PBEsol predicts that In substituting for Si in CoNiSi4 (P4/mmm) (under -1% of biaxial strain in the (001) plane, 1 in 16) has a D(E) averaged from about 0.4 eV below to about 0.4 eV above EF of 0.220 states/eV per atom.
PBEsol predicts that Nb on the Ta site in tetragonal Ti-Ta-Al compound Ti2TaAl5 (P4/mmm) (1 out of 4) has a D(E) averaged from about 0.4 eV below to about 0.4 eV above EF of 0.515 states/eV per atom.
PBE gives the neutral C vacancy (next to 1 Nb and 5 Ta) in tetragonal tantalum niobium carbide Ta3NbC4 (I4/mmm) (32-atom supercell) a D(E) averaged from about 0.4 eV below to about 0.4 eV above EF of 0.325 states/eV per atom.
r2SCAN gives Nb on the Cr site in hexagonal titanium chromium phosphide TiCrP (P-62m) (1 out of 9) a D(E) averaged from about 0.4 eV below to about 0.4 eV above EF of 0.645 states/eV per atom.
AM05 predicts that Zr2WMoAl12 (Pmmm) has a D(E) averaged from about 0.4 eV below to about 0.4 eV above EF of 0.348 states/eV per atom.
PBEsol predicts that Ge on the Al site (next to 8 Al and 4 Mo) in tetragonal Nb-Mo-Al compound NbMoAl6 (P4/mmm) (1 out of 24) has a D(E) averaged from about 0.4 eV below to about 0.4 eV above EF of 0.385 states/eV per atom.
r2SCAN gives neutral interstitial Ta in hexagonal molybdenum tantalum sulfide MoTaS4 (P-6m2) (24-atom supercell) (remark: doubtful: the average over energy may be far from the value at the Fermi level itself, and can even change the other way) a D(E) averaged from about 0.4 eV below to about 0.4 eV above EF of 0.267 states/eV per atom.
r2SCAN+rVV10 gives bcc Fe a D(E) averaged from about 0.4 eV below to about 0.4 eV above EF of 0.716 states/eV per atom, a spin polarisation in the vicinity of the Fermi level of -56.51 % and a maximum atom-resolved spin moment of 2.665 μ_B. Experiment gives it an ordered moment of 2.22 μB (bcc, for Fe, polarised neutron diffraction).
LDA predicts that tetragonal K-In-Ga compound KIn2Ga2 (I4/mmm) has a D(E) averaged from about 0.4 eV below to about 0.4 eV above EF of 0.305 states/eV per atom.
r2SCAN predicts that C on the N site (site 2 of 3) in monoclinic Nb3TaPN3 (Pm) (1 out of 12) has a D(E) averaged from about 0.4 eV below to about 0.4 eV above EF of 0.239 states/eV per atom.
r2SCAN predicts that the neutral W vacancy in trigonal tantalum tungsten carbide TaWC (P3m1) (27-atom supercell) has a D(E) averaged from about 0.4 eV below to about 0.4 eV above EF of 0.342 states/eV per atom.
PBEsol gives Hf on the Mg site in cubic Laves phase Zn2Mg (1 out of 8) a D(E) averaged from about 0.4 eV below to about 0.4 eV above EF of 0.307 states/eV per atom.